Computed values

Formula; Symmetry; System; Method; Remark; Result
amorphous Ga-Zn oxide (Ga:Zn = 1:5); -; "O atom (bonded to 4 Zn; 3.80 Å from the defect) at interstitial H (charge +1; as a hydroxyl; nearest metals Zn at 2.4 Å, Zn at 2.4 Å, Zn at 2.5 Å, Zn at 2.6 Å and Zn at 2.8 Å)"; HSE06 on r2SCAN geometries; "such values missed their lab check; a learned potential made the glass; includes a lasting rearrangement of the glass"; oxygen-17 quadrupolar coupling C_Q 2.03 MHz
RhSi; Pnma; Li migration by the vacancy mechanism, on Si's site, paired with a vacancy of Si, axes b < a < c, rich limits set by the pure elements or spontaneous vacancies, ignoring other compounds; optB86b-vdW on r2SCAN geometries; "the same calculation in r2SCAN missed its lab check; diffusion in real samples may be far faster"; "Rh-rich activation energy for diffusion via equilibrium vacancies 2.02 eV; Si-rich activation energy for diffusion via equilibrium vacancies 3.59 eV"
dried amorphous SiO2, with strained, exposed Si and 1.4 free OH per nm²; -; reaction O-H* + InMe3 → O-InMe2* + CH4 (first ligand exchange), in-plane supercell area of 1.45 nm²; r2SCAN+rVV10; one patch of a glass that a learned potential made; In–O interatomic distance for the new bond in the product structure 2.07 Å
Al1 In1 P2; P-4m2; rhenium replacing indium (ReIn); HSE06; "spin-orbit coupling matters here, and is left out; less sure for a partly filled d or f shell"; "(+/0) donor level above the valence band 0.78 eV; (+/0) donor level below the conduction band 1.49 eV; (0/-) acceptor level above the valence band 1.91 eV; (0/-) acceptor level below the conduction band 0.36 eV"
AlN(0001) with H background coverage around the reaction site; -; "reaction In(CH3)3(g) + NH2* → NH(In(CH3)2)* + CH4(g) (exchange with a surface group; the two bonds swap partners) at a surface Al atom, 75% H coverage of the top-layer atoms, H bonded to a neighbouring Al, lateral cell area 1.00 nm²"; HSE06-D3(BJ)//r2SCAN+rVV10; "not checked against measurements; other bonds change too; the surface rearranged as it relaxed"; "energy of reaction between isolated reactants and isolated products -2.32 eV; energy of the adsorbed products relative to the separated reactants, before desorption -2.52 eV; product desorption energy 0.19 eV"
monoclinic HfO2; -; zirconium-tungsten pair (ZrHf–WHf), charge +1, spin 1/2, about C1 symmetry, nucleus: Zr with 7 O at 2.04 to 2.29 Å, part of the defect, 3.45 Å from the atom with the most spin; PBEsol on HSE06 geometries; not checked against measurements; quadrupole interaction constant eQV_zz/h for zirconium-91 -28.8 MHz
amorphous GaZnO_x (Ga/Zn = 5/1); -; "Ga atom (bonded to 4 O; 3.54 Å from the defect) at an O vacancy with one H 2.1 Å away (charge -1; as H on metal; the missing O was bonded to 3 Ga; the metals nearest to the vacant site are Ga at 1.5 Å, Ga at 1.7 Å, Ga at 2.5 Å, Ga at 3.5 Å and Zn at 3.5 Å)"; LAK on r2SCAN geometries; "such values missed their lab check; a learned potential made the glass; metals trap two of the electrons"; ⁷¹Ga C_Q -13.0 MHz
amorphous InZnO_x (In/Zn = 1/3); -; "O atom (bonded to 1 In and 3 Zn; 3.21 Å from the defect) at interstitial H (charge -1; as a hydroxyl; nearest metals Zn at 2.3 Å, Zn at 2.5 Å, Zn at 2.7 Å, In at 2.7 Å and In at 2.7 Å)"; HSE06 on r2SCAN geometries; "such values missed their lab check; a learned potential made the glass; it may ionize in a larger cell; metals trap two of the electrons, and in HSE06 such forms are almost never as stable as charge +1"; oxygen-17 quadrupolar coupling C_Q -3.11 MHz
Ge(100)-(2×1), with one OH and one H on each dimer, and every OH on the same side of the row; -; "Hf atom (in Cl3Hf; bonded to 3 Cl, and to 2 O of the surface) of reacted HfCl4 (split into Cl3HHfO (with OH from the slab, on O) and Cl (on Ge)), coverage 0.78 per nm²"; r2SCAN+rVV10; other products may be lower; "length of the shortest hafnium–chlorine bond 2.35 Å; d_max(Hf–Cl) 2.42 Å; shortest Hf–O_surf bond distance 1.91 Å; longest Hf–O bond length to the surface 2.23 Å; height above the topmost non-hydrogen atom of the adsorbate-free surface 1.2 Å"
reaction Si2H6* + Cl* → SiH3SiH2* + HCl* on Si-terminated Mo3Si(110) precovered with 8.9 Cl per nm²; -; in-plane cell area 1.35 nm²; rev-vdW-DF2; "the barrier may be too high, as the path starts above the reactants' lowest state; the surface itself rearranges; the layer rearranges into a higher form than its reference, and a lower one may exist"; "breaking Si-H bond distance at the TS 1.94 Å; H-Cl bond length in the transition state (forming bond) 1.51 Å; abs(ν_imag) at the TS, rigid slab 413 cm⁻¹; net QTAIM charge on the adsorbate in the transition state -0.09 e; zero-point energy correction to the forward activation energy -0.09 eV"
CH3CC* → CH2CC* + H* step on a η2-CuAl(001) slab with Al/Cu termination, Miller indices referred to axes b < c < a; -; -; rev-vdW-DF2; this method missed its lab check; activation energy from the adsorbed reactant 1.32 eV
single molybdenum adatom at an A-type step, with its square microfacet, on Re(0001); -; -; transition-state theory on r2SCAN+rVV10; this method missed its lab check on barriers; "k_terrace per path for hopping (T = 25 °C) 31000 s⁻¹; k_terrace per path for hopping (T = 100 °C) 1.3e+06 s⁻¹; k_terrace per path for hopping (T = 250 °C) 8.6e+07 s⁻¹; k_terrace per path for hopping (T = 400 °C) 8.9e+08 s⁻¹"